## intermetallic CaTa6Sn6 [#191]
DFT-r2SCAN results
reflectivity at 450 nm: 45 %
reflectivity at 550 nm: 47 %
reflectivity at 633 nm: 51 %
reflectivity at 650 nm: 52 %

## intermetallic ScPtZn3 [#221]
DFT-r2SCAN results
reflectivity at 450 nm: 42 %
reflectivity at 550 nm: 50 %
reflectivity at 633 nm: 56 %
reflectivity at 650 nm: 57 %

## intermetallic Y2RhPt3Al4 [#115]
DFT-r2SCAN results
reflectivity at 450 nm: 50 %
reflectivity at 550 nm: 53 %
reflectivity at 633 nm: 60 %
reflectivity at 650 nm: 60 %

## intermetallic Sc5PtAu2 [#55]
DFT-r2SCAN results
reflectivity at 450 nm: 41 %
reflectivity at 550 nm: 46 %
reflectivity at 633 nm: 51 %
reflectivity at 650 nm: 51 %

## Ba2Sc2Bi2S [I4/mmm]
r2SCAN+rVV10 results
reflectivity at 450 nm: 36 %
reflectivity at 550 nm: 35 %
reflectivity at 633 nm: 36 %
reflectivity at 650 nm: 36 %

## cesium gold zinc oxide (Cs2AuZnO) [#11]
r2SCAN+rVV10 results
reflectivity at 450 nm: 24 %
reflectivity at 550 nm: 22 %
reflectivity at 633 nm: 33 %
reflectivity at 650 nm: 35 %

## Zr2RhGe2 [P4/mbm]
DFT-r2SCAN results
reflectivity at 450 nm: 49 %
reflectivity at 550 nm: 48 %
reflectivity at 633 nm: 48 %
reflectivity at 650 nm: 48 %

## Ag5Au2Zn [Pbam]
DFT-r2SCAN results
reflectivity at 450 nm: 77 %
reflectivity at 550 nm: 80 %
reflectivity at 633 nm: 92 %
reflectivity at 650 nm: 93 %

## SrAuZn2Al [I4mm]
DFT-r2SCAN results
reflectivity at 450 nm: 68 %
reflectivity at 550 nm: 72 %
reflectivity at 633 nm: 76 %
reflectivity at 650 nm: 75 %

## Ta2NiS5 [Cmcm]
r2SCAN+rVV10 results
reflectivity at 450 nm: 37 %
reflectivity at 550 nm: 38 %
reflectivity at 633 nm: 36 %
reflectivity at 650 nm: 36 %

## BaScOsO6 [P312]
DFT-r2SCAN results
reflectivity at 450 nm: 29 %
reflectivity at 550 nm: 25 %
reflectivity at 633 nm: 21 %
reflectivity at 650 nm: 20 %

## intermetallic CaIrGaSn [#38]
DFT-r2SCAN results
reflectivity at 450 nm: 42 %
reflectivity at 550 nm: 45 %
reflectivity at 633 nm: 54 %
reflectivity at 650 nm: 55 %

## Y6C2AsSe3 [C2/m]
DFT-r2SCAN results
reflectivity at 450 nm: 29 %
reflectivity at 550 nm: 31 %
reflectivity at 633 nm: 31 %
reflectivity at 650 nm: 31 %

## Y2GeSi [#38]
DFT-r2SCAN results
reflectivity at 450 nm: 46 %
reflectivity at 550 nm: 40 %
reflectivity at 633 nm: 41 %
reflectivity at 650 nm: 41 %

## intermetallic BaAg3Ga2 [#63]
DFT-r2SCAN results
reflectivity at 450 nm: 57 %
reflectivity at 550 nm: 55 %
reflectivity at 633 nm: 62 %
reflectivity at 650 nm: 64 %

## intermetallic HfZn2 [#194]
DFT-r2SCAN results
reflectivity at 450 nm: 42 %
reflectivity at 550 nm: 45 %
reflectivity at 633 nm: 49 %
reflectivity at 650 nm: 50 %

## mercury palladium platinum oxide (HgPd2PtO6) [#65]
DFT-r2SCAN results
reflectivity at 450 nm: 40 %
reflectivity at 550 nm: 47 %
reflectivity at 633 nm: 47 %
reflectivity at 650 nm: 49 %

## zirconium nickel silicide (ZrNi5Si) [#123]
DFT-r2SCAN results
reflectivity at 450 nm: 59 %
reflectivity at 550 nm: 63 %
reflectivity at 633 nm: 63 %
reflectivity at 650 nm: 64 %

## yttrium iridium indium germanide (Y3IrIn3Ge2) [#189]
DFT-r2SCAN results
reflectivity at 450 nm: 52 %
reflectivity at 550 nm: 51 %
reflectivity at 633 nm: 52 %
reflectivity at 650 nm: 52 %

## strontium gold aluminum silicide (Sr3AuAl3Si2) [#189]
DFT-r2SCAN results
reflectivity at 450 nm: 52 %
reflectivity at 550 nm: 60 %
reflectivity at 633 nm: 57 %
reflectivity at 650 nm: 57 %

## intermetallic TiIrCuZn [#216]
DFT-r2SCAN results
reflectivity at 450 nm: 52 %
reflectivity at 550 nm: 50 %
reflectivity at 633 nm: 52 %
reflectivity at 650 nm: 50 %

## barium ruthenium gallium carbide (BaRu2Ga2C) [#123]
DFT-r2SCAN results
reflectivity at 450 nm: 42 %
reflectivity at 550 nm: 43 %
reflectivity at 633 nm: 50 %
reflectivity at 650 nm: 50 %

## intermetallic Sr6RhAu [#12]
r2SCAN+rVV10 results
reflectivity at 450 nm: 49 %
reflectivity at 550 nm: 58 %
reflectivity at 633 nm: 61 %
reflectivity at 650 nm: 61 %

## Ti4C3S [#194]
DFT-r2SCAN results
reflectivity at 450 nm: 45 %
reflectivity at 550 nm: 43 %
reflectivity at 633 nm: 46 %
reflectivity at 650 nm: 47 %

## Sc2B3C2 [#65]
DFT-r2SCAN results
reflectivity at 450 nm: 32 %
reflectivity at 550 nm: 35 %
reflectivity at 633 nm: 39 %
reflectivity at 650 nm: 39 %

## titanium iron silicide (TiFe4Si2) [#136]
DFT-r2SCAN results
reflectivity at 450 nm: 55 %
reflectivity at 550 nm: 58 %
reflectivity at 633 nm: 59 %
reflectivity at 650 nm: 59 %

## intermetallic LaNi4Zn [#65]
DFT-r2SCAN results
reflectivity at 450 nm: 55 %
reflectivity at 550 nm: 61 %
reflectivity at 633 nm: 64 %
reflectivity at 650 nm: 64 %

## intermetallic SrMgAu11 [#12]
DFT-r2SCAN results
reflectivity at 450 nm: 49 %
reflectivity at 550 nm: 70 %
reflectivity at 633 nm: 74 %
reflectivity at 650 nm: 75 %

## calcium rhodium germanide (Ca2RhGe) [#38]
DFT-r2SCAN results
reflectivity at 450 nm: 52 %
reflectivity at 550 nm: 57 %
reflectivity at 633 nm: 58 %
reflectivity at 650 nm: 58 %

## intermetallic Rh3AuAl4 [#123]
DFT-r2SCAN results
reflectivity at 450 nm: 47 %
reflectivity at 550 nm: 51 %
reflectivity at 633 nm: 58 %
reflectivity at 650 nm: 60 %

## potassium thallium ruthenium bromide (KTl2RuBr8) [#10]
r2SCAN+rVV10 results
reflectivity at 450 nm: 14 %
reflectivity at 550 nm: 15 %
reflectivity at 633 nm: 14 %
reflectivity at 650 nm: 14 %

## rock salt InAs
DFT-r2SCAN results
reflectivity at 450 nm: 66 %
reflectivity at 550 nm: 59 %
reflectivity at 633 nm: 51 %
reflectivity at 650 nm: 50 %